First-principles data

Tl2CeTmSe4 (space group P2/m) was studied in r²SCAN+rVV10, where its Ce site magnetic moment without the 4f moments on Tm equals 1.01 Bohr magnetons.